Simulation summary

compound & case & method & remark & result \\
\hline
c-[C(C(CH$_3$)$_2$)CHCHC(CH$_2$)CHCH]* + O* → c-[C(C(CH$_2$)(CH$_3$))CHCHC(CH$_2$)CHCH]* + OH* on Ru(0001) & - & r2SCAN+rVV10//rev-vdW-DF2 & the same calculation in rev-vdW-DF2 missed its lab check; the barrier may be too low, as DFT didn't follow the whole path & transition-state energy relative to the separately adsorbed reactants 1.57 eV \\
amorphous In-Ga-O with In:Ga = 1:5 & O atom (bonded to 3 Ga; 2.46 Å from the defect) at an O vacancy (charge +2; the missing O was bonded to 3 Ga; nearest metals Ga at 1.7 Å, Ga at 2.1 Å, Ga at 2.2 Å, Ga at 2.4 Å and Ga at 3.2 Å) & LAK on r2SCAN geometries & such values missed their lab check; a learned potential made the glass & ¹⁷O NMR quadrupolar coupling parameter C_Q 3.59 MHz \\
clean TiN(100) & reaction HfCl4 → HfCl3* + Cl* (dissociative adsorption), surface supercell of 1.16 nm² & r2SCAN+rVV10 & this method missed its lab check on barriers; its electronic state is in doubt & activation barrier from the adsorbed state 1.63 eV; relative energy of the transition state (zero = separated reactants) -2.05 eV; activation energy of the reverse reaction 0.09 eV \\
CC(O)CHCO(a) → CHC(C)O(a) + CO(a) on the rhodium (211) surface & - & harmonic transition-state theory on r2SCAN+rVV10//rev-vdW-DF2 & the same calculation in rev-vdW-DF2 missed its lab check on barriers; the slab's lower magnetic state isn't used & log10(k$_1$/s⁻¹), forward step, T = 200 °C 8.0; log10(k$_1$/s⁻¹), forward step, T = 300 °C 9.1; log10(k$_1$/s⁻¹), forward step, T = 400 °C 9.9; log10 of the reverse rate coefficient in s⁻¹ per surface site at 300 °C, for unit coverages of the reacting species 0.4 \\